{"formula": "ZrMn6Ge5Sb", "sg": "P-6m2", "xc": "r²SCAN", "Zr 4d PDOS at EF (states/eV/Zr atom)": 0.46, "Mn 3d PDOS at EF (states/eV/Mn atom)": 0.49, "Ge 4s PDOS at EF (states/eV/Ge atom)": 0.022, "Ge 4p PDOS at EF (states/eV/Ge atom)": 0.10, "Sb 5s PDOS at EF (states/eV/Sb atom)": 0.010, "Sb 5p PDOS at EF (states/eV/Sb atom)": 0.27}
{"formula": "ScZr3Rh12", "sg": "P4/mmm", "xc": "r²SCAN", "Sc 3d PDOS at EF (states/eV/Sc atom)": 0.53, "Zr 4d PDOS at EF (states/eV/Zr atom)": 0.60, "Rh 4d PDOS at EF (states/eV/Rh atom)": 0.74}
{"formula": "YRh2Ga3", "sg": "P6/mmm", "xc": "r²SCAN", "Y 4d PDOS at EF (states/eV/Y atom)": 0.79, "Rh 4d PDOS at EF (states/eV/Rh atom)": 0.51, "Ga 4s PDOS at EF (states/eV/Ga atom)": 0.023, "Ga 4p PDOS at EF (states/eV/Ga atom)": 0.44}
{"formula": "Zr3In3Al2", "sg": "P-62m", "xc": "r²SCAN", "Zr 4d PDOS at EF (states/eV/Zr atom)": 0.95, "In 5s PDOS at EF (states/eV/In atom)": 0.013, "In 5p PDOS at EF (states/eV/In atom)": 0.11, "Al 3p PDOS at EF (states/eV/Al atom)": 0.14}
{"formula": "AgTe5", "sg": "Cmcm", "xc": "r2SCAN+rVV10", "Ag 4d PDOS at EF (states/eV/Ag atom)": 0.15, "Te 5s PDOS at EF (states/eV/Te atom)": 0.028, "Te 5p PDOS at EF (states/eV/Te atom)": 0.55}
{"formula": "V6IrGa", "sg": "Amm2", "xc": "r²SCAN", "V 3d PDOS at EF (states/eV/V atom)": 0.42, "Ir 5d PDOS at EF (states/eV/Ir atom)": 0.17, "Ga 4s PDOS at EF (states/eV/Ga atom)": 0.006, "Ga 4p PDOS at EF (states/eV/Ga atom)": 0.039}
{"formula": "Y3Ni4Al2", "sg": "C2/m", "xc": "r²SCAN", "Y 4d PDOS at EF (states/eV/Y atom)": 0.62, "Ni 3d PDOS at EF (states/eV/Ni atom)": 0.42, "Al 3p PDOS at EF (states/eV/Al atom)": 0.49}
{"formula": "SmNi2Sb2", "sg": "P4/nmm", "xc": "r²SCAN", "Sm 5d PDOS at EF (states/eV/Sm atom)": 0.43, "Ni 3d PDOS at EF (states/eV/Ni atom)": 0.44, "Sb 5s PDOS at EF (states/eV/Sb atom)": 0.031, "Sb 5p PDOS at EF (states/eV/Sb atom)": 0.24}
{"formula": "Na2Li3IrO6", "sg": "C2/m", "xc": "r²SCAN", "Ir 5d PDOS at EF (states/eV/Ir atom)": 1.37, "O 2p PDOS at EF (states/eV/O atom)": 0.42}
{"formula": "Cu5Ga4", "sg": "P-1", "xc": "r²SCAN", "Cu 3d PDOS at EF (states/eV/Cu atom)": 0.10, "Ga 4s PDOS at EF (states/eV/Ga atom)": 0.11, "Ga 4p PDOS at EF (states/eV/Ga atom)": 0.28}
{"formula": "Mg14MnZn", "sg": "P-6m2", "xc": "r²SCAN", "Mn 3d PDOS at EF (states/eV/Mn atom)": 0.80, "Zn 3d PDOS at EF (states/eV/Zn atom)": 0.004}
{"formula": "Ti2AgGa", "sg": "P4/mmm", "xc": "r²SCAN", "Ti 3d PDOS at EF (states/eV/Ti atom)": 1.06, "Ag 4d PDOS at EF (states/eV/Ag atom)": 0.086, "Ga 4s PDOS at EF (states/eV/Ga atom)": 0.021, "Ga 4p PDOS at EF (states/eV/Ga atom)": 0.14}
{"formula": "MgZr2Pd2Zn2", "sg": "C2/m", "xc": "r²SCAN", "Zr 4d PDOS at EF (states/eV/Zr atom)": 1.20, "Pd 4d PDOS at EF (states/eV/Pd atom)": 0.16, "Zn 3d PDOS at EF (states/eV/Zn atom)": 0.013}
{"formula": "Ba3Pd4Sn2", "sg": "C2/m", "xc": "r²SCAN", "Ba 5d PDOS at EF (states/eV/Ba atom)": 0.50, "Pd 4d PDOS at EF (states/eV/Pd atom)": 0.32, "Sn 5s PDOS at EF (states/eV/Sn atom)": 0.043, "Sn 5p PDOS at EF (states/eV/Sn atom)": 1.02}
{"formula": "Hf3CuC", "sg": "Cmcm", "xc": "r²SCAN", "Hf 5d PDOS at EF (states/eV/Hf atom)": 0.51, "Cu 3d PDOS at EF (states/eV/Cu atom)": 0.090, "C 2p PDOS at EF (states/eV/C atom)": 0.058}
{"formula": "Y2C2Te", "sg": "C2/c", "xc": "r²SCAN", "Y 4d PDOS at EF (states/eV/Y atom)": 0.27, "C 2p PDOS at EF (states/eV/C atom)": 0.17, "Te 5s PDOS at EF (states/eV/Te atom)": 0.004, "Te 5p PDOS at EF (states/eV/Te atom)": 0.076}
{"formula": "Ni2Rh9Pt", "sg": "P4/mmm", "xc": "r²SCAN", "Ni 3d PDOS at EF (states/eV/Ni atom)": 0.66, "Rh 4d PDOS at EF (states/eV/Rh atom)": 1.13, "Pt 5d PDOS at EF (states/eV/Pt atom)": 0.95}
{"formula": "MgIrSi", "sg": "Pnma", "xc": "r²SCAN", "Ir 5d PDOS at EF (states/eV/Ir atom)": 0.41, "Si 3p PDOS at EF (states/eV/Si atom)": 0.39}
{"formula": "Nb14RhZn", "sg": "Cmmm", "xc": "r²SCAN", "Nb 4d PDOS at EF (states/eV/Nb atom)": 0.80, "Rh 4d PDOS at EF (states/eV/Rh atom)": 0.29, "Zn 3d PDOS at EF (states/eV/Zn atom)": 0.022}
{"formula": "La5Ru3In2", "sg": "I2_13", "xc": "r²SCAN", "La 5d PDOS at EF (states/eV/La atom)": 0.60, "La 4f PDOS at EF (states/eV/La atom)": 0.088, "Ru 4d PDOS at EF (states/eV/Ru atom)": 0.57, "In 5s PDOS at EF (states/eV/In atom)": 0.065, "In 5p PDOS at EF (states/eV/In atom)": 0.70}
{"formula": "CoCuGa2", "sg": "P4/mmm", "xc": "r²SCAN", "Co 3d PDOS at EF (states/eV/Co atom)": 0.34, "Cu 3d PDOS at EF (states/eV/Cu atom)": 0.083, "Ga 4s PDOS at EF (states/eV/Ga atom)": 0.052, "Ga 4p PDOS at EF (states/eV/Ga atom)": 0.16}
{"formula": "V12IrAl3", "sg": "Pmmm", "xc": "r²SCAN", "V 3d PDOS at EF (states/eV/V atom)": 1.34, "Ir 5d PDOS at EF (states/eV/Ir atom)": 0.18, "Al 3p PDOS at EF (states/eV/Al atom)": 0.22}
{"formula": "SrLaAu2", "sg": "Amm2", "xc": "r²SCAN", "Sr 4d PDOS at EF (states/eV/Sr atom)": 0.54, "La 5d PDOS at EF (states/eV/La atom)": 1.14, "La 4f PDOS at EF (states/eV/La atom)": 0.13, "Au 5d PDOS at EF (states/eV/Au atom)": 0.041}
{"formula": "IrGe4", "sg": "P3_121", "xc": "r²SCAN", "Ir 5d PDOS at EF (states/eV/Ir atom)": 0.15, "Ge 4s PDOS at EF (states/eV/Ge atom)": 0.047, "Ge 4p PDOS at EF (states/eV/Ge atom)": 0.19}
{"formula": "AgGaAl2", "sg": "C2/c", "xc": "r²SCAN", "Ag 4d PDOS at EF (states/eV/Ag atom)": 0.071, "Ga 4s PDOS at EF (states/eV/Ga atom)": 0.12, "Ga 4p PDOS at EF (states/eV/Ga atom)": 0.31, "Al 3p PDOS at EF (states/eV/Al atom)": 0.22}
{"formula": "La3Zn2", "sg": "I4/mmm", "xc": "r²SCAN", "La 5d PDOS at EF (states/eV/La atom)": 1.10, "La 4f PDOS at EF (states/eV/La atom)": 0.12, "Zn 3d PDOS at EF (states/eV/Zn atom)": 0.015}
{"formula": "Nd3S4", "sg": "I-43d", "xc": "r²SCAN", "Nd 5d PDOS at EF (states/eV/Nd atom)": 1.30, "S 3p PDOS at EF (states/eV/S atom)": 0.12}
{"formula": "Ta2NbRu3", "sg": "P4/mmm", "xc": "r²SCAN", "Ta 5d PDOS at EF (states/eV/Ta atom)": 0.44, "Nb 4d PDOS at EF (states/eV/Nb atom)": 0.79, "Ru 4d PDOS at EF (states/eV/Ru atom)": 0.49}
{"formula": "Ag4Au3Sn2", "sg": "C2/m", "xc": "r²SCAN", "Ag 4d PDOS at EF (states/eV/Ag atom)": 0.054, "Au 5d PDOS at EF (states/eV/Au atom)": 0.087, "Sn 5s PDOS at EF (states/eV/Sn atom)": 0.099, "Sn 5p PDOS at EF (states/eV/Sn atom)": 0.54}
{"formula": "Zr5Si2Bi", "sg": "I4/mcm", "xc": "r²SCAN", "Zr 4d PDOS at EF (states/eV/Zr atom)": 1.05, "Si 3p PDOS at EF (states/eV/Si atom)": 0.14, "Bi 6s PDOS at EF (states/eV/Bi atom)": 0.009, "Bi 6p PDOS at EF (states/eV/Bi atom)": 0.074}
{"formula": "ordered Mg2In1.5Ga1.5", "sg": "I-43d", "xc": "r²SCAN", "In 5s PDOS at EF (states/eV/In atom)": 0.13, "In 5p PDOS at EF (states/eV/In atom)": 0.28, "Ga 4s PDOS at EF (states/eV/Ga atom)": 0.12, "Ga 4p PDOS at EF (states/eV/Ga atom)": 0.27}
{"formula": "Ag3SnTe4", "sg": "Pmn2_1", "xc": "r2SCAN+rVV10", "Ag 4d PDOS at EF (states/eV/Ag atom)": 0.21, "Sn 5s PDOS at EF (states/eV/Sn atom)": 0.006, "Sn 5p PDOS at EF (states/eV/Sn atom)": 0.058, "Te 5s PDOS at EF (states/eV/Te atom)": 0.005, "Te 5p PDOS at EF (states/eV/Te atom)": 0.72}